DFT results

Task: estimate the r2SCAN+rVV10 result for InBrCl2 (Fddd).
Answer: vertical energy gap from the conduction band edge to the next band up 0.40 eV, closest approach in energy of the top valence band to the next lower band around the VBM 0.02 eV, mh* along the lightest direction 0.59 m_0, maximum eigenvalue of the hole effective-mass tensor 6.69 m_0, energy separation between the VBM and the opposite-spin valence band edge 0.00 eV and splitting between the top two valence bands at the VBM 0.14 eV

Task: estimate the HSE06 (on a learned potential's structures, which DFT didn't relax again where its forces were small, with any size correction from that potential's own relaxations, and in HSE06's lattice) result for rocksalt quicklime (ion: H, by: interstitial, directions: 3).
Answer: HSE06 hydrogen interstitial migration energy for three-dimensional diffusion 0.63 eV

Q: What does DFT (r2SCAN) give for Heusler Pd2MnSb (Fm-3m) (remark: with spin-orbit coupling)?
A: The energy relative to the most stable decomposition products is 44 meV/atom.

Q: What does DFT (r2SCAN) give for CsNb4O10 (P-1)?
A: The density is 4.11 g/cm^3, the energy relative to the most stable decomposition products is 26 meV/atom, the energy of cohesion is 6.48 eV atom⁻¹ and the N(EF) is 0.15 per eV per atom.

Task: estimate the DFT (r2SCAN) result for Hf6TeO14 (P-1).
Answer: modulus of rigidity 83 GPa and modulus of elasticity 212 GPa

Q: What does r2SCAN+D4 give for tungsten monosulfide (P63/m)?
A: The theoretical band gap is 0.00 eV.

Task: estimate the DFT-PBEsol result for a (011)-oriented surface of Ti4CuAu3 (Pmm2).
Answer: surface energy 1.93 J/m^2

Task: estimate the DFT (r2SCAN) result for a (0001)-oriented surface of dihafnium nitride (R-3m).
Answer: surface energy 2.04 J/m^2

Q: What does DFT (r2SCAN) give for Ti2Cu2GeSi (I4mm)?
A: The bulk modulus B is 152 GPa.

Task: estimate the DFT (r2SCAN) result for half-Heusler ScPdSb.
Answer: net magnetic moment μ 0.00 Bohr magnetons per atom

Q: What does the study of adsorption in HSE06+D4 (starting from r2SCAN+rVV10's structures) give for the (010) surface of Mg2HfTe4 (Cmmm) (slab: large)?
A: The ΔE_ads(CO) at the HSE06-D4 level is -0.89 eV.

Task: estimate the r2SCAN+rVV10 result for TlBa4Ti2Ta3O16 (P4/mmm).
Answer: cell volume per atom 14.2 Å³/atom

Task: estimate the DFT (r2SCAN) result for a (010)-oriented surface of La2Pb5Sn3 (Cmmm).
Answer: vacuum work function 4.02 eV

Q: What does r2SCAN+rVV10 give for ScSbSe3 (Fdd2)?
A: The bulk modulus B is 28 GPa.

Task: estimate the DFT (r2SCAN) result for ScIn7O12 (R-3).
Answer: cell volume per atom 12.6 Å³/atom

Task: estimate the r2SCAN+rVV10 result for Ra5PS3 (P2/m) (orbitals: P Ra S).
Answer: ΔE_vac across an isolated layer 0.00 eV and net sheet magnetisation of a free-standing layer 0 μB per nm²